DFT results

According to PBEsol, Hg1 Mg3 Se1 Te3 (R3m, #160) has a formation energy of -0.70 eV/atom.